Simulation summary

r2SCAN + SOC predicts that Y2FeCo3 [P6_3/mmc, #194] has a μ_orb of Y (spins ∥ c) of -0.014 Bohr magnetons, a μ_orb of Fe (spins ∥ c) of 0.048 Bohr magnetons, an orbital moment of Y for a-axis magnetisation of -0.013 Bohr magnetons and an orbital moment of Fe for a-axis magnetisation of 0.060 Bohr magnetons.
r2SCAN + SOC predicts that manganese aluminium boride [P4/mbm, #127] has a μ_orb of Mn (spins ∥ c) of -0.003 Bohr magnetons and an orbital moment of Mn for a-axis magnetisation of 0.005 Bohr magnetons.